Simulation summary

formula & space group & method & result \\
\hline
PdMgTe & F-43m, #216 & the RPA on a second structure type (on r²SCAN's orbitals) & RPA total energy of the PbFCl-type polymorph relative to this structure 58 meV/atom; absolute RPA energy difference relative to the PbFCl-type structure 58 meV/atom \\
ZrPdSn & F-43m & the RPA on a second structure type (on r²SCAN's orbitals) & RPA total energy of the PbFCl-type polymorph relative to this structure 141 meV/atom; absolute RPA energy difference relative to the PbFCl-type structure 141 meV/atom \\
half-Heusler PtMgSb & F-43m, #216 & the RPA on a second structure type (on r²SCAN's orbitals) & RPA total energy of the PbFCl-type polymorph relative to this structure 194 meV/atom \\